{"compound": "ε-Ni3N", "system": "Sn replacing Ni, 1/18 substitution", "method": "LDA", "remark": "doubtful: it includes the strain energy of another functional's geometry", "substitution energy [eV]": 2.03}
{"compound": "B2 IrAl", "system": "Sb replacing Ir, 1/16 substitution", "method": "SevenNet-0 (machine-learned potential)", "substitution energy [eV]": 2.93}
{"compound": "BaPd5", "space_group": "P6/mmm", "system": "Ag substituting for Pd (6-fold site), 1 in 30", "method": "SevenNet-l3i5 (machine-learned potential)", "substitution energy [eV]": -0.09}
{"compound": "PdNiGe", "space_group": "P4/nmm", "system": "Pt replacing Ni, 1/8 substitution", "method": "HSE06", "substitution energy [eV]": -0.13}
{"compound": "B20 PtAl", "space_group": "P213", "system": "Ir substituting for Al, 1 in 32", "method": "PBEsol", "substitution energy [eV]": 3.32}
{"compound": "ZrTiSe4", "space_group": "P2/m", "system": "Ge substituting for Se (next to 2 Ti and 1 Zr), 1 in 16", "method": "optB86b-vdW", "remark": "doubtful: it includes the strain energy of another functional's geometry", "substitution energy [eV]": 2.66}
{"compound": "MgCdTe2", "space_group": "Cm", "system": "Zn substituting for Cd (site 1 of 2), 1 in 12", "method": "PBEsol", "substitution energy [eV]": 0.04}
{"compound": "Y2RuNi", "space_group": "P4/mmm", "system": "Lu replacing Y, 1/16 substitution", "method": "r²SCAN+SOC", "substitution energy [eV]": -0.25}
{"compound": "FeCoNi", "space_group": "Imm2", "system": "Al substituting for Ni, 1 in 9", "method": "PET-OMat-S (machine-learned potential)", "substitution energy [eV]": -1.01}
{"compound": "Mg3Pd4Sb", "space_group": "R-3m", "system": "Bi replacing Sb, 1/4 substitution", "method": "optB88-vdW", "remark": "doubtful: it includes the strain energy of another functional's geometry", "substitution energy [eV]": 0.49}
{"compound": "Cs3TeO3F3", "space_group": "R3", "system": "N substituting for O, 1 in 9", "method": "SevenNet-l3i5 (machine-learned potential)", "substitution energy [eV]": 4.81}
{"compound": "L12 TiPt3", "system": "Mo replacing Pt, 1/24 substitution", "method": "PET-OMAD-S (machine-learned potential)", "substitution energy [eV]": 0.82}